First-principles data

We ran PBEsol on BiBa2SbO6 (space group C2/m) and found that its harmonic mean of the directional hole effective masses is 0.835 m_e.
We ran PBEsol on La2FeAlO6 (space group C2/m) (+2% biaxial strain in the (001) plane) (remark: doubtful) and found that its harmonic mean of the directional hole effective masses is 1.708 m_e.
When Zn3CdSi4As6Sb2 (space group P1) is calculated with PBEsol, the harmonic mean of the directional hole effective masses is 0.123 m_e.
When Bi2CdS4 (space group R-3m) is calculated with PBEsol+D3(BJ), the harmonic mean of the directional hole effective masses is 0.346 m_e.
When Sc2S2Te (space group Immm) is calculated with r²SCAN, the harmonic mean of the directional hole effective masses is 0.292 m_e.
We ran GLLB-SC on t-hafnium(IV) oxide (-1.6% strain applied along the [110] axis) (remark: doubtful) and found that its harmonic mean of the directional hole effective masses is 1.391 m_e.
When SnZnBeGeP4 (space group Aem2) is calculated with r²SCAN, the harmonic mean of the directional hole effective masses is 0.239 m_e and the relative energy E_rel (reference: I-4 ordering) is 31.36 meV/atom.
When C5H10N2O5 (space group C2/c) (at p = 1.5 GPa) is calculated with vdW-DF2 (remark: doubtful), the harmonic mean of the directional hole effective masses is 7.543 m_e.
When ordered Cd0.25Hg0.25Zn0.5S (space group Ama2) is calculated with r²SCAN, the harmonic mean of the directional hole effective masses is 0.352 m_e and the relative energy E_rel (reference: I-4 ordering) is 15.09 meV/atom.
When PbTlI2Br (space group Pmmm) is calculated with LDA, the harmonic mean of the directional hole effective masses is 0.360 m_e.
When CdRb2GeSe4 (space group I-4) ([100], [001] shear strain component = +3%) is calculated with r²SCAN, the harmonic mean of the directional hole effective masses is 0.802 m_e, the E(ε) − E(0) is 0.888 meV/atom and the stress in shear is 0.298 GPa.
We ran optPBE-vdW on LuHBrI (space group P3m1) and found that its harmonic mean of the directional hole effective masses is 1.375 m_e.
We ran LDA on zincblende Si0.5Sn0.5 ((111)-plane biaxial strain: -0.75%) and found that its harmonic mean of the directional hole effective masses is 0.071 m_e.
When Sn3O4 (space group P21/c) (+0.75% uniaxial strain along [001]) is calculated with LAK, the harmonic mean of the directional hole effective masses is 2.076 m_e.
We ran r²SCAN on Ag4Ge2S4TeSe (space group Cm) (-2% biaxial strain in the (001) plane) and found that its harmonic mean of the directional hole effective masses is 0.771 m_e, its E(ε) − E(0) is 4.540 meV/atom and its average in-plane stress (tensile positive) is -1.443 GPa.
We ran TASK on an isolated sheet of MgCl2 (anhydrous magnesium chloride) (ε_biax = +0.5% in plane) (remark: doubtful) and found that its harmonic mean of the directional hole effective masses is 1.143 m_e.